Relaxed structures from a DFT study of Si on In's site next to a vacancy of P in InP (F-43m)

They can include metastable forms and reference structures, such as a clean host or a free molecule. Learned potentials proposed many of the starting structures, and made any amorphous part.

A periodic cell (In127P127Si, charge +1, net moment 1 μB), relaxed in HSE06:
255
Lattice="-11.8044 11.8044 11.8044 11.8044 -11.8044 11.8044 11.8044 11.8044 -11.8044" pbc="T T T"
P 10.323 10.327 -7.377
P 7.374 13.283 -7.375
In 5.901 5.899 -5.886
In 11.795 5.908 -5.902
In 14.732 8.84 -5.889
In 8.847 8.852 -5.896
P 7.387 4.422 -4.406
P 13.284 4.437 -4.434
P 10.324 7.375 -4.416
P 16.229 7.377 -4.426
P 7.364 10.332 -4.431
P 10.322 13.281 -4.429
In 11.781 2.99 -2.97
In 5.896 8.852 -2.95
In 11.795 8.87 -2.956
In 8.842 11.806 -2.956
In 5.861 14.751 -2.988
In 17.711 2.949 -2.943
In 2.966 5.897 -2.945
In 8.858 5.892 -2.925
In 14.751 5.91 -2.948
In 6.003 2.939 -2.847
P 1.483 1.474 -1.471
P 13.314 1.53 -1.511
P 19.183 1.473 -1.469
P 4.448 4.419 -1.46
P 16.237 4.437 -1.48
P 7.379 7.379 -1.469
P 13.295 7.415 -1.491
P 4.402 10.336 -1.502
P 10.321 10.338 -1.476
P 7.35 13.285 -1.5
P 4.42 16.234 -1.484
P 1.489 19.187 -1.479
P 10.347 4.426 -1.443
P 7.563 1.536 -1.295
In 17.709 -0.002 0.004
In 2.955 2.952 0.003
In 14.774 2.99 0.022
In 0.005 5.909 -0.004
In 5.948 5.867 0.012
In 11.833 5.938 -0.029
In 2.963 8.842 -0.005
In 8.856 8.856 0.006
In 0.006 11.801 0.003
In 5.887 11.803 -0.018
In 8.842 14.741 -0.012
In 2.947 14.755 -0.007
In 0.004 17.713 -0.006
In 5.902 17.703 -0.002
In 5.987 0.051 0.055
In 9.222 2.881 0.309
P 13.27 -1.478 1.505
P 4.428 1.469 1.484
P 16.23 1.478 1.473
P 22.131 1.474 1.473
P 1.48 4.429 1.474
P 7.454 4.381 1.48
P 13.247 4.426 1.456
P -1.473 7.376 1.478
P 4.451 7.359 1.469
P 10.33 7.376 1.474
P 16.219 7.375 1.48
P 1.482 10.317 1.473
P 7.37 10.338 1.467
P -1.473 13.279 1.477
P 4.418 13.276 1.469
P 1.476 16.234 1.471
P 7.37 16.217 1.468
P 1.472 22.131 1.471
P 7.462 -1.399 1.663
In 11.495 2.881 2.581
In 11.72 -2.933 2.938
In 2.938 -0.003 2.949
In 5.962 2.905 2.919
In -0.004 2.955 2.946
In 2.984 5.878 2.947
In 14.729 5.892 2.946
In 5.898 8.862 2.945
In 11.798 8.856 2.948
In 2.946 11.803 2.949
In 8.855 11.802 2.949
In 5.895 14.743 2.948
In -0.008 20.659 2.948
In 5.884 -2.974 3.006
In 17.7 -2.942 2.955
In 14.733 0.049 2.965
In 20.654 0.001 2.951
In 17.706 2.955 2.954
In -2.954 5.908 2.957
In 8.836 5.922 2.968
In 0.011 8.842 2.952
In -2.952 11.805 2.954
In -0.003 14.761 2.95
In 2.951 17.709 2.95
Si 8.74 -0.121 3.064
P 13.099 1.536 4.24
P 10.141 -1.399 4.342
P 7.467 1.29 4.337
P 10.323 4.381 4.349
P 13.234 -4.384 4.416
P 19.172 -4.425 4.433
P 4.399 -1.487 4.434
P 16.206 -1.458 4.414
P 1.472 1.479 4.421
P -1.479 4.428 4.428
P 4.479 4.381 4.411
P 16.209 4.422 4.417
P -4.434 7.379 4.436
P 1.493 7.358 4.422
P 7.37 7.399 4.433
P 13.273 7.379 4.425
P -1.473 10.321 4.425
P 4.42 10.33 4.427
P 10.336 10.338 4.434
P -4.43 13.283 4.43
P 1.469 13.278 4.425
P 7.379 13.278 4.425
P -1.481 16.234 4.426
P 4.421 16.223 4.421
P 1.468 19.18 4.422
In 11.749 0.051 5.817
In 8.885 2.905 5.841
In 14.65 2.939 5.801
In 8.798 -2.974 5.919
In 14.74 -2.937 5.895
In 5.893 -0.055 5.911
In -0.008 0.006 5.895
In 17.69 0.006 5.898
In 2.962 2.946 5.888
In -2.958 2.96 5.908
In 0.005 5.897 5.9
In 5.912 5.894 5.891
In 11.791 5.867 5.856
In 17.69 5.899 5.903
In 2.954 8.843 5.899
In -2.956 8.862 5.908
In 8.858 8.862 5.906
In 14.754 8.852 5.907
In -5.899 11.811 5.918
In -0.005 11.802 5.899
In 5.906 11.799 5.897
In 8.856 14.743 5.909
In -2.954 14.759 5.902
In 2.942 14.753 5.897
In 5.885 17.679 5.918
P 13.221 -1.447 7.309
P 16.165 1.491 7.313
P 7.393 4.381 7.325
P 13.288 -7.374 7.383
P 10.328 -4.418 7.365
P 16.219 -4.417 7.371
P 1.47 -1.464 7.374
P 7.37 -1.487 7.404
P 4.444 1.472 7.359
P 10.32 1.469 7.375
P -4.437 4.439 7.387
P 1.484 4.42 7.37
P 13.264 4.419 7.356
P -7.372 7.387 7.389
P -1.484 7.373 7.38
P 4.432 7.366 7.372
P 10.335 7.359 7.352
P -4.415 10.346 7.402
P 1.471 10.324 7.38
P 7.376 10.33 7.383
P -7.314 13.296 7.443
P -1.474 13.283 7.378
P 4.434 13.288 7.37
P 7.382 16.223 7.383
In 11.804 -2.938 8.838
In 2.958 0.001 8.846
In 14.723 0.004 8.812
In 0.001 2.947 8.844
In 5.916 2.946 8.842
In 11.8 2.952 8.848
In 2.957 5.892 8.846
In 8.856 5.878 8.819
In 14.749 5.897 8.837
In 0.004 8.832 8.844
In 5.905 8.843 8.849
In 11.809 8.842 8.841
In 2.977 11.793 8.826
In 11.81 -8.854 8.856
In 8.853 -5.9 8.853
In 5.889 -2.964 8.876
In 8.855 -0.003 8.866
In -2.961 5.916 8.877
In -5.896 8.867 8.868
In -8.812 11.808 8.885
In 8.855 11.803 8.858
In -2.965 11.853 8.875
P 10.333 -7.374 10.327
P 7.382 -4.429 10.336
P 13.282 -4.421 10.315
P 4.43 -1.464 10.334
P 10.333 -1.478 10.331
P 1.481 1.478 10.322
P 7.382 1.479 10.331
P 13.274 1.474 10.32
P -1.481 4.419 10.325
P 4.434 4.42 10.32
P 10.329 4.429 10.324
P 1.473 7.367 10.331
P 7.382 7.358 10.31
P -1.505 10.326 10.338
P 4.424 10.324 10.332
P 10.331 10.317 10.321
P -4.416 7.42 10.374
P -7.31 10.358 10.387
In 0.207 11.651 11.596
In 8.853 -8.848 11.806
In 5.902 -5.897 11.813
In 8.856 -2.95 11.811
In 2.956 -2.934 11.813
In 0.004 0.001 11.8
In 5.908 0.006 11.811
In 2.959 2.947 11.802
In 8.858 2.955 11.807
In 0.004 5.877 11.799
In 5.904 5.897 11.799
In 2.96 8.832 11.8
In 8.851 8.842 11.793
In -8.839 8.866 11.804
In 11.801 11.801 11.798
In -2.939 8.872 11.888
P 7.377 -7.374 13.284
P 1.475 -1.466 13.287
P 7.376 -1.478 13.285
P -1.474 1.476 13.277
P 4.429 1.477 13.286
P 1.479 4.419 13.285
P 7.375 4.428 13.282
P -1.485 7.34 13.288
P -7.366 7.386 13.28
P 4.424 7.373 13.288
P 10.325 7.376 13.276
P 7.378 10.321 13.277
In 5.895 -2.953 14.761
In 2.955 0.002 14.766
In 0.011 2.936 14.766
In 5.895 2.96 14.762
In -2.963 5.863 14.766
In 2.926 5.916 14.765
In 8.847 5.908 14.757
P 4.43 -1.472 16.244
P -1.469 4.413 16.238
P 4.416 4.439 16.24
P -4.437 7.341 16.241
P 1.499 1.481 16.258
In 0.018 -0.002 17.721
In 2.987 2.947 17.747
In 0.002 5.899 17.706
P 1.502 -1.469 19.206
P -1.469 1.471 19.19

A periodic cell (In127P127Si), relaxed in HSE06:
255
Lattice="-11.8044 11.8044 11.8044 11.8044 -11.8044 11.8044 11.8044 11.8044 -11.8044" pbc="T T T"
P 10.325 10.331 -7.383
In 5.901 5.897 -5.883
In 11.797 5.91 -5.902
In 14.741 8.847 -5.896
In 8.846 8.86 -5.904
P 7.387 4.424 -4.401
P 13.284 4.437 -4.432
P 10.325 7.389 -4.426
P 7.359 10.336 -4.435
P 10.323 13.281 -4.432
In 11.777 2.996 -2.964
In 11.798 8.878 -2.962
In 8.84 11.808 -2.959
In 5.852 14.748 -2.996
In 17.71 2.949 -2.941
In 2.971 5.894 -2.941
In 8.862 5.908 -2.936
In 14.754 5.915 -2.95
In 5.895 8.854 -2.95
In 6.026 2.933 -2.821
P 1.49 1.474 -1.465
P 13.295 1.526 -1.491
P 19.181 1.473 -1.466
P 4.453 4.419 -1.456
P 16.236 4.437 -1.481
P 10.347 4.453 -1.461
P 7.377 7.383 -1.471
P 13.3 7.428 -1.496
P 4.398 10.339 -1.506
P 10.319 10.341 -1.477
P 7.346 13.286 -1.504
P 4.416 16.23 -1.487
P 1.49 19.187 -1.48
P 7.59 1.548 -1.261
In 17.704 -0.002 0.007
In 2.972 2.943 0.014
In 14.767 2.996 0.026
In 0.009 5.906 -0.004
In 5.952 5.866 0.019
In 11.841 5.945 -0.038
In 2.961 8.843 -0.007
In 8.856 8.856 0.006
In 0.002 11.8 -0.004
In 5.884 11.803 -0.021
In 8.839 14.742 -0.012
In 2.941 14.752 -0.011
In 5.896 17.702 -0.003
In 6.027 0.023 0.082
In 9.277 2.921 0.349
P 13.265 -1.495 1.516
P -1.475 1.474 1.473
P 4.449 1.465 1.486
P 16.225 1.479 1.473
P 1.486 4.427 1.473
P 7.448 4.385 1.486
P 13.265 4.453 1.457
P -1.472 7.375 1.477
P 4.45 7.364 1.468
P 10.33 7.376 1.473
P 1.48 10.319 1.471
P 7.368 10.339 1.467
P -1.474 13.279 1.474
P 4.415 13.276 1.467
P 1.472 16.231 1.47
P 7.369 16.217 1.469
P 7.472 -1.405 1.691
In 11.454 2.921 2.526
In 2.958 -0.005 2.948
Si 8.948 0.02 2.856
In 20.653 0.003 2.948
In 5.997 2.877 2.948
In 0.003 2.954 2.946
In 2.991 5.875 2.949
In 14.739 5.908 2.942
In 5.896 8.864 2.947
In 11.797 8.856 2.947
In 2.943 11.804 2.949
In 5.894 14.744 2.947
In -0.006 14.76 2.95
In 2.949 17.706 2.948
In -0.002 20.659 2.945
In 5.903 -2.963 2.986
In 11.695 -2.922 2.975
In 17.692 -2.94 2.956
In 14.713 0.057 2.964
In 17.7 2.957 2.953
In -2.953 5.909 2.957
In 8.832 5.921 2.971
In 0.011 8.842 2.953
In -2.949 11.807 2.955
In 8.853 11.803 2.95
P 13.065 1.548 4.213
P 10.112 -1.405 4.332
P 7.507 1.253 4.297
P 13.235 -4.393 4.417
P 19.169 -4.424 4.432
P 4.409 -1.491 4.434
P 16.195 -1.455 4.41
P 1.481 1.479 4.417
P 19.175 1.478 4.427
P -1.478 4.427 4.426
P 4.485 4.377 4.406
P 10.317 4.385 4.355
P 16.205 4.424 4.417
P -4.433 7.381 4.439
P 1.495 7.357 4.422
P 7.367 7.404 4.436
P 13.274 7.383 4.427
P -1.473 10.32 4.428
P 4.417 10.333 4.43
P 10.337 10.339 4.435
P -4.428 13.283 4.433
P 1.465 13.277 4.427
P 7.376 13.278 4.428
P -1.482 16.235 4.428
P 4.418 16.22 4.423
P 1.47 19.18 4.422
In 11.722 0.023 5.777
In 8.855 2.877 5.807
In 14.625 2.933 5.778
In 11.806 -5.907 5.908
In 8.818 -2.963 5.901
In 14.733 -2.939 5.896
In -0.001 0.009 5.89
In 5.933 -0.032 5.871
In 17.681 0.007 5.894
In 2.972 2.944 5.889
In -2.959 2.958 5.905
In 0.006 5.896 5.9
In 5.912 5.889 5.892
In 11.784 5.866 5.851
In 17.687 5.897 5.902
In 2.952 8.844 5.903
In -2.957 8.864 5.916
In 8.856 8.864 5.908
In -5.894 11.811 5.927
In -0.008 11.802 5.904
In 5.901 11.801 5.902
In 8.856 14.745 5.91
In -2.954 14.761 5.908
In 2.94 14.754 5.898
In 5.889 17.681 5.914
P 13.214 -1.443 7.3
P 4.455 1.463 7.349
P 16.152 1.495 7.302
P 7.397 4.377 7.319
P 13.291 -7.378 7.387
P 4.427 -4.428 7.377
P 10.324 -4.426 7.368
P 16.218 -4.417 7.371
P 1.473 -1.46 7.37
P 7.369 -1.491 7.395
P 10.318 1.465 7.354
P -4.438 4.436 7.385
P 1.486 4.417 7.368
P 13.26 4.419 7.351
P -7.372 7.387 7.389
P -1.485 7.369 7.38
P 4.431 7.366 7.373
P 10.335 7.364 7.354
P -4.411 10.349 7.413
P 1.467 10.323 7.386
P 7.374 10.333 7.387
P -1.474 13.283 7.383
P 4.426 13.286 7.377
P 7.381 16.22 7.386
P -7.302 13.299 7.456
In 11.803 -2.941 8.829
In 2.967 0.007 8.837
In 8.856 -0.005 8.846
In 14.715 0.003 8.802
In 0.002 2.947 8.845
In 5.915 2.944 8.831
In 11.789 2.943 8.831
In 2.956 5.891 8.848
In 8.854 5.875 8.813
In 14.745 5.894 8.832
In 11.81 8.843 8.842
In 2.964 11.798 8.839
In 11.815 -8.856 8.862
In 8.856 -5.902 8.854
In 5.895 -2.957 8.867
In -2.965 5.912 8.879
In -0.003 8.829 8.85
In 5.9 8.844 8.852
In -5.897 8.865 8.875
In -8.803 11.807 8.893
In 8.855 11.804 8.861
In -2.965 11.862 8.895
P 10.334 -7.378 10.332
P 7.381 -4.429 10.334
P 13.283 -4.421 10.313
P 4.434 -1.46 10.33
P 10.332 -1.479 10.324
P 1.484 1.476 10.32
P 7.386 1.479 10.323
P 13.269 1.474 10.314
P -1.48 4.417 10.325
P 4.436 4.417 10.318
P 10.33 4.427 10.318
P 1.471 7.363 10.333
P 7.382 7.357 10.309
P -1.517 10.31 10.343
P 4.418 10.323 10.336
P 10.332 10.319 10.324
P -4.418 7.412 10.373
P -7.301 10.362 10.394
In 0.195 11.622 11.609
In 8.854 -8.848 11.809
In 5.901 -5.894 11.811
In 2.961 -2.926 11.81
In 8.858 -2.95 11.806
In 0.004 0.003 11.8
In 5.913 0.009 11.805
In 2.959 2.947 11.801
In 8.858 2.954 11.801
In -0.005 5.882 11.808
In 5.904 5.896 11.798
In 11.808 5.906 11.794
In 2.953 8.829 11.807
In 8.851 8.842 11.792
In -8.829 8.863 11.805
In -11.802 11.8 11.801
In -2.976 8.882 11.913
P 7.375 -7.373 13.285
P 4.426 -4.415 13.283
P 1.476 -1.464 13.289
P 7.382 -1.474 13.282
P -1.475 1.477 13.278
P 4.431 1.477 13.285
P 1.478 4.417 13.284
P 7.377 4.427 13.281
P -1.487 7.347 13.29
P -7.369 7.378 13.284
P 4.423 7.368 13.289
P 10.327 7.375 13.275
P -10.325 10.326 13.276
P 7.376 10.32 13.277
In 5.903 -2.944 14.762
In 2.958 0.003 14.768
In 0.011 2.938 14.769
In 5.898 2.958 14.763
In -2.964 5.872 14.768
In 2.924 5.912 14.769
In 8.846 5.909 14.757
P 4.434 -1.469 16.248
P -1.47 4.413 16.239
P 4.419 4.436 16.241
P -4.441 7.338 16.245
P 1.503 1.482 16.262
In 2.949 -2.95 17.713
In 0.02 -0.001 17.723
In 2.995 2.944 17.756
P 1.505 -1.465 19.21
P -1.468 1.472 19.192

A periodic cell (In127P127Si, charge +2), relaxed in DD-r2SCAN (10.3% exact exchange):
255
Lattice="-11.784 11.784 11.784 11.784 -11.784 11.784 11.784 11.784 -11.784" pbc="T T T"
In 8.62 11.54 -8.621
P 10.355 10.29 -7.352
P 7.359 13.289 -7.36
In 8.832 8.804 -5.868
In 5.868 11.769 -5.868
P 4.413 7.352 -4.413
P 10.321 7.355 -4.414
P 7.368 10.306 -4.42
P 4.417 13.265 -4.417
In 14.726 5.897 -2.958
In 2.953 17.665 -2.953
In 2.941 5.872 -2.942
In 8.832 5.882 -2.944
In 5.886 8.825 -2.942
In 11.785 8.836 -2.938
In 2.943 11.781 -2.944
In 8.829 11.771 -2.922
In 5.893 14.729 -2.935
P 7.37 1.474 -1.476
P 4.375 4.371 -1.462
P 10.313 4.418 -1.475
P 16.203 4.415 -1.478
P 7.35 7.345 -1.472
P 1.477 7.366 -1.477
P 13.26 7.361 -1.473
P 4.422 10.311 -1.477
P 10.309 10.301 -1.465
P 1.473 13.256 -1.474
P 7.363 13.256 -1.466
P 4.419 16.202 -1.47
P 1.478 19.133 -1.478
In 11.78 0.001 0.001
In 17.627 0.009 0.009
In 2.908 2.851 -0.017
In 8.842 2.944 -0.001
In 14.706 2.954 -0.013
In -0.009 5.94 0.009
In 5.873 5.859 -0.004
In 11.779 5.894 -0.002
In 2.947 8.846 -0.002
In 8.827 8.823 0.002
In -0.001 11.787 0.001
In 5.89 11.782 0.005
In 2.947 14.725 0.001
In 0.008 17.658 -0.008
Si -0.111 0.111 0.111
P 1.494 4.431 1.429
P 7.37 -1.476 1.474
P 4.43 1.465 1.465
P 10.313 1.475 1.476
P 16.17 1.472 1.473
P 7.366 4.416 1.472
P 13.25 4.42 1.473
P -1.473 7.397 1.473
P 4.428 7.37 1.462
P 10.308 7.362 1.473
P 1.482 10.319 1.474
P 7.365 10.308 1.471
P -1.476 13.255 1.476
P 4.421 13.256 1.475
P 1.475 16.198 1.474
P -1.466 19.138 1.465
In 2.908 -0.017 2.851
In 8.842 -0.002 2.945
In 5.901 2.943 2.944
In 17.627 2.937 2.937
In -2.938 5.94 2.937
In 8.838 5.892 2.949
In 14.719 5.891 2.945
In 11.782 8.836 2.941
In 8.839 11.782 2.942
In 0.001 14.725 2.945
In 5.891 14.733 2.945
In -2.944 17.666 2.944
In 2.944 17.684 2.935
In 0.017 20.659 2.851
In 14.706 -0.013 2.955
In 11.777 2.952 2.953
In 2.979 5.915 2.951
In 5.901 8.84 2.952
In 0.012 8.862 2.955
In -2.953 11.79 2.953
In 2.96 11.785 2.957
In 0.243 3.163 3.163
P 4.375 -1.462 4.371
P 10.313 -1.476 4.418
P 16.203 -1.478 4.416
P 1.494 1.428 4.432
P 7.366 1.472 4.417
P 13.25 1.472 4.421
P -1.505 4.424 4.424
P 4.425 4.417 4.417
P 10.311 4.43 4.43
P 16.199 4.42 4.421
P -4.421 7.368 4.421
P 1.477 7.364 4.416
P 7.371 7.369 4.426
P 13.253 7.364 4.418
P -1.473 10.317 4.421
P 4.438 10.312 4.434
P 10.31 10.308 4.414
P -4.431 13.256 4.43
P 1.475 13.254 4.418
P 7.367 13.256 4.417
P -1.473 16.201 4.417
P 4.415 16.21 4.412
P -4.418 19.143 4.417
P 1.462 19.192 4.371
In 14.726 -2.959 5.897
In 2.942 -2.942 5.873
In 8.832 -2.944 5.882
In -0.009 0.009 5.941
In 5.873 -0.004 5.859
In 11.779 -0.002 5.894
In -2.938 2.937 5.94
In 8.838 2.949 5.893
In 14.719 2.945 5.891
In 2.979 2.951 5.916
In -5.892 5.891 5.892
In 0.014 5.915 5.916
In 5.901 5.897 5.897
In 11.781 5.909 5.909
In -2.946 8.848 5.891
In 2.958 8.841 5.897
In 8.848 8.84 5.9
In -5.909 11.786 5.909
In 0.002 11.789 5.894
In 5.924 11.78 5.911
In -2.949 14.729 5.893
In 2.943 14.735 5.882
In -5.897 17.666 5.897
In 0.004 17.695 5.859
P 7.35 -1.472 7.346
P 1.471 16.217 7.346
P 4.413 -4.413 7.352
P 10.321 -4.414 7.355
P 1.477 -1.477 7.367
P 13.26 -1.473 7.361
P -1.473 1.472 7.398
P 4.428 1.462 7.37
P 10.308 1.472 7.362
P -4.421 4.42 7.368
P 1.477 4.415 7.364
P 7.371 4.426 7.369
P 13.253 4.418 7.365
P -7.362 7.361 7.362
P -1.482 7.367 7.367
P 4.431 7.371 7.371
P 10.323 7.397 7.398
P -4.419 10.314 7.365
P 1.472 10.307 7.361
P 7.413 10.322 7.408
P -7.398 13.244 7.398
P 4.413 13.246 7.355
P -1.473 13.259 7.362
P -4.427 16.196 7.369
In 8.832 -5.869 8.804
In 5.886 -2.943 8.826
In 11.785 -2.938 8.837
In 2.947 -0.002 8.846
In 8.827 0.001 8.823
In 11.782 2.941 8.836
In 5.901 2.951 8.84
In -2.946 5.89 8.849
In 2.958 5.897 8.842
In 8.848 5.9 8.84
In -5.882 8.83 8.831
In 0.002 8.84 8.84
In 5.911 8.842 8.842
In -2.942 11.785 8.836
In 2.938 11.782 8.837
In -5.9 14.719 8.84
In -0.002 14.74 8.823
In 5.868 14.735 8.804
In 0.012 2.954 8.862
In 11.819 8.867 8.868
In -8.868 11.749 8.868
In 8.932 11.767 8.876
P 10.355 -7.353 10.29
P 7.368 -4.42 10.306
P 4.422 -1.477 10.311
P 10.309 -1.466 10.301
P 1.482 1.474 10.319
P 7.365 1.47 10.309
P -1.473 4.42 10.318
P 4.438 4.433 10.312
P 10.31 4.414 10.309
P -4.419 7.364 10.314
P 1.472 7.361 10.307
P 7.413 7.408 10.322
P -7.35 10.306 10.306
P -1.473 10.31 10.31
P 4.417 10.307 10.307
P 7.352 13.212 10.29
P 1.465 13.258 10.301
P 10.505 10.449 10.449
P -10.449 13.062 10.449
In 8.621 -8.621 11.54
In -8.868 8.867 11.749
In 5.868 -5.869 11.77
In 2.943 -2.944 11.781
In 8.829 -2.923 11.771
In -0.001 0.001 11.787
In 5.89 0.005 11.782
In 8.839 2.941 11.783
In -2.953 2.952 11.791
In 2.96 2.956 11.786
In -5.909 5.909 11.786
In 0.002 5.894 11.789
In 5.924 5.911 11.78
In -2.941 8.836 11.785
In 2.938 8.836 11.782
In 8.932 8.875 11.767
In -5.874 11.775 11.776
P -10.449 10.449 13.063
P -7.398 7.397 13.245
P 4.413 7.355 13.246
P 7.352 10.29 13.213
P 7.359 -7.36 13.289
P 4.417 -4.417 13.266
P 1.473 -1.474 13.256
P 7.363 -1.467 13.257
P -1.476 1.475 13.255
P 4.421 1.475 13.257
P -4.431 4.43 13.256
P 1.475 4.418 13.255
P 7.367 4.417 13.256
P -1.473 7.362 13.259
P 1.465 10.301 13.258
In 5.893 -2.936 14.729
In 2.947 0.001 14.725
In 0.001 2.944 14.726
In 5.891 2.945 14.733
In -2.949 5.892 14.729
In 2.943 5.882 14.736
In -5.9 8.84 14.719
In -0.002 8.823 14.741
In 5.868 8.804 14.735
P 4.419 -1.47 16.202
P 1.475 1.474 16.198
P -1.473 4.416 16.201
P 4.415 4.412 16.21
P 1.471 7.345 16.218
P -4.427 7.369 16.196
In 2.953 -2.954 17.665
In 0.008 -0.009 17.658
In -2.944 2.943 17.667
In 2.944 2.935 17.684
In -5.897 5.897 17.666
In 0.004 5.859 17.695
P 1.478 -1.478 19.134
P -1.466 1.465 19.138
P -4.418 4.417 19.143
P 1.462 4.371 19.192
In 0.017 2.851 20.66
